HSE run on orthorhombic Lu2Ba2O5 (space group Ima2), +1.5% biaxial strain in (100), no Poisson relaxation finished: calculated E_g (direct) = 3.841 eV
LDA run on hexagonal ScNaS2 (space group P63/mmc) finished: C33 = 102.5 GPa, C44 = 25.24 GPa, ν_VRH = 0.259, speed of sound (longitudinal, polycrystalline) = 6.154 km/s, polycrystalline shear wave velocity = 3.512 km/s, θ_D from elastic constants = 434.2 K
r²SCAN run on Ba2IrCuZn4 (space group Amm2) finished: calculated bandgap = 0.00 eV
SCAN run on PbZn5S6 (space group P3m1) finished: calculated bandgap = 0.69 eV
MS1 run on orthorhombic Al3In2As4Sb (space group Imm2) finished: average volume per atom = 26.6 Å³ per atom
GGA-PBEsol run on RbTlCu4Cl4I2 (space group Pm) finished: CBM effective mass = 0.61 m_e
LDA run on scheelite-type BaWO4 (space group I41/a), -2.25% biaxial strain in the (001) plane, other dimensions held finished: calculated bandgap = 4.59 eV
SevenNet-0 (machine-learned potential) run on YPd2Zn (space group Pmma) finished: Hill-averaged shear modulus G_H = 22.80 GPa, Hill Young's modulus E_H = 63.04 GPa, ν_VRH = 0.383, speed of sound (longitudinal, polycrystalline) = 3.875 km/s, polycrystalline shear wave velocity = 1.690 km/s, θ_D from elastic constants = 212.6 K
PET-OMat-S (machine-learned potential) run on tetragonal In2Ag2Au (space group I4mm) (remark: without LO-TO splitting) finished: highest optical phonon frequency at Γ = 149 1/cm
GGA-PBEsol run on orthorhombic CaAg2GeS2Se2 (space group Fmm2) finished: hole conductivity effective mass (directional harmonic mean) = 0.593 m_e
r²SCAN run on Ti3RuCoCu (space group I4/mmm), I4/mmm order with 100% unlike pairs finished: density of electronic states g(E) within roughly 0.4 eV on either side of the Fermi level = 0.750 states/eV per atom, near-E_F spin polarization = 20.02 %, largest local spin magnetic moment μ_spin = 1.294 Bohr magnetons
GGA-PBEsol run on tetragonal Zn2Au2Co2ZrHf (space group P-4m2) finished: theoretical density = 12.29 g/cm³, average nearest-neighbor distance = 2.713 Å, lattice parameter a = 4.516 Å, cell parameter along the c axis = 6.045 Å, mean bond length between the Au site and its 8 nearest neighbours = 2.717 Å